Simulation summary

transition-state theory on rev-vdW-DF2//r2SCAN+rVV10 gives the reaction HfCp(NMe2)3 → Hf(C5H5)(NMe2)2* + NMe2* (HfCp(NMe2)3 = (cyclopentadienyl)tris(dimethylamido)hafnium) at a full inhibitor layer of octylphosphonic acid (bound by OctPO3H2 → PC8H18O3* + ½ H2; 5.7 per nm²) on clean (0001) facet of Ru (lateral cell area 1.57 nm², under 10 Pa of gas) (remark: not checked against measurements; a surface atom is drawn up, over an unknown barrier; from a constrained structure, not a true saddle; the final products' energy is unknown; with estimated vibrations) a log10(net TOF / s⁻¹) at 150 °C, without competing reactions of -125.2, a log10(net TOF / s⁻¹) at 250 °C, without competing reactions of -102.6 and a log10(net TOF / s⁻¹) at 350 °C, without competing reactions of -87.3.
transition-state theory on r2SCAN+rVV10 gives the reaction [C5H14NSi]* + Al(iBu)3 → iBu* + [C5H14NSi]Al(iBu)2* (Al(iBu)3 = triisobutylaluminium) at a full inhibitor layer of (dimethylamino)trimethylsilane (bound by SiMe3(NMe2) → SiC5H14N* + ½ H2; 2.0 per nm²) on clean (110) facet of W (lateral cell area 1.48 nm², under 10 Pa of gas) (remark: not checked against measurements; the product can fall back, so it assumes a further step that takes 1 s; with estimated vibrations) a log10(net TOF / s⁻¹) at 150 °C, without competing reactions of -25.6, a log10(net TOF / s⁻¹) at 250 °C, without competing reactions of -21.5 and a log10(net TOF / s⁻¹) at 350 °C, without competing reactions of -20.1.
transition-state theory on rev-vdW-DF2//r2SCAN+rVV10 gives the reaction RuCp2 → C10H9Ru* + H* (by C-H scission; RuCp2 = bis(cyclopentadienyl)ruthenium) on bare TiC(100) (1.21 nm² cell, gas at 10 Pa) (remark: this method missed its lab check on sticking probabilities; the product can fall back, so it assumes a further step that takes 1 s) a log10(net TOF / s⁻¹) at 150 °C, without competing reactions of -3.6, a log10(net TOF / s⁻¹) at 250 °C, without competing reactions of -2.9, a log10(net TOF / s⁻¹) at 350 °C, without competing reactions of -3.1 and a log10(net TOF / s⁻¹) at 450 °C, without competing reactions of -4.4.
transition-state theory on r2SCAN+rVV10 gives the reaction [C6H5N]H* + Hf(NMe2)4 → [C6H5N]Hf(NMe2)3* + HNMe2 (Hf(NMe2)4 = tetrakis(dimethylamido)hafnium) at a full inhibitor layer of aniline (bound by aniline + OH* → C6H6N* + H2O; 3.3 per nm²), less one molecule per cell, on hydroxylated h-La2O3(0001) with 10.0 OH nm⁻² (lateral cell area 1.20 nm², under 10 Pa of gas) (remark: not checked against measurements; the slab has a lower form; the surface has many forms, and lower ones may exist; with estimated vibrations) a log10(net TOF / s⁻¹) at 150 °C, without competing reactions of -7.5, a log10(net TOF / s⁻¹) at 250 °C, without competing reactions of -7.4 and a log10(net TOF / s⁻¹) at 350 °C, without competing reactions of -7.3.
transition-state theory on optB88-vdW//r2SCAN+rVV10 predicts that the reaction O-H* + HfCpCl3 → O-Hf(C5H5)Cl2* + HCl (HfCpCl3 = trichloro(cyclopentadienyl)hafnium) at a full inhibitor layer of butanethiol (bound by BuSH + OH* → C4H9S* + H2O; 3.3 per nm²) on amorphous HfO2 with 6.7 OH per nm² (1.19 nm² cell, gas at 10 Pa) (remark: not checked against measurements; from a constrained structure, not a true saddle; one patch of a glass that a learned potential made; with estimated vibrations) has a log10(net TOF / s⁻¹) at 150 °C, without competing reactions of -0.5, a log10(net TOF / s⁻¹) at 250 °C, without competing reactions of 1.2 and a log10(net TOF / s⁻¹) at 350 °C, without competing reactions of 0.6.
transition-state theory on rev-vdW-DF2//r2SCAN+rVV10 gives the reaction Ru(EtCp)2 → Ru(EtCp)* + EtCp* (Ru(EtCp)2 = bis(ethylcyclopentadienyl)ruthenium) at a full inhibitor layer of butanethiol (bound by BuSH → C4H9S* + ½ H2; 7.0 per nm²) on clean (111) facet of Rh (lateral cell area 0.99 nm², under 10 Pa of gas) (remark: not checked against measurements; a surface atom is drawn up, over an unknown barrier; from a constrained structure, not a true saddle; its electronic state is in doubt; r2SCAN+rVV10's magnetism here may be an artefact; the final products' energy is unknown; the top may be a constrained point on the way into the layer; with estimated vibrations) a log10(net TOF / s⁻¹) at 150 °C, without competing reactions of -55.9, a log10(net TOF / s⁻¹) at 250 °C, without competing reactions of -45.5 and a log10(net TOF / s⁻¹) at 350 °C, without competing reactions of -38.3.
transition-state theory on rev-vdW-DF2//r2SCAN+rVV10 gives the reaction MoOF4 → MoOF3* + F* at a full inhibitor layer of acetic acid (bound by AcOH → C2H3O* + O* + ½ H2; 3.9 per nm²) on bare Mo(110) (1.54 nm² cell, gas at 10 Pa) (remark: not checked against measurements; the product can fall back, so it assumes a further step that takes 1 s; with estimated vibrations) a log10(net TOF / s⁻¹) at 250 °C, without competing reactions of -3.0, a log10(net TOF / s⁻¹) at 400 °C, without competing reactions of -5.3 and a log10(net TOF / s⁻¹) at 550 °C, without competing reactions of -6.7.
transition-state theory on optB88-vdW//r2SCAN+rVV10 gives the reaction Ru(CO)3(dmbd·H)* + H2 → RuH(CO)3(dmbd·H)* + H* (with that H on an atom that held the fragment) on amorphous WO3 with 4.1 OH per nm² (a model of tungsten's native oxide), carrying the product of O-H* + Ru(dmbd)(CO)3 → O-Ru(CO)3(dmbd·H)* (lateral cell area 1.46 nm², under 10 Pa of gas) (remark: not checked against measurements; a by-product's leaving isn't counted; a product has no bond to the surface, and might desorb; an unconfirmed saddle; one patch of a glass that a learned potential made; other bonds change too; the product can fall back, so it assumes a further step that takes 1 s; with estimated vibrations) a log10(net TOF / s⁻¹) at 150 °C, without competing reactions of -10.9, a log10(net TOF / s⁻¹) at 250 °C, without competing reactions of -10.7, a log10(net TOF / s⁻¹) at 350 °C, without competing reactions of -10.6 and a log10(net TOF / s⁻¹) at 450 °C, without competing reactions of -10.6.